Formula & Space group & System & Theory & Result \\
\hline
Bi$_{15}$Gd$_{16}$SbO$_{48}$ & R3, no. 146 & - & HSE06 hybrid DFT & computed fundamental gap including spin–orbit effects 3.63 eV \\
Zn5SeS4 & I-4 & (130) surface & r2SCAN meta-GGA & E$_{surf}$ 0.70 J/m² \\